At the r2SCAN level, Ni3Al4O9 (C2/m) shows a computed energy gap of 0.55 eV. According to r2SCAN, Ca6Bi2S9 (C2/c) has a computed energy gap of 1.24 eV.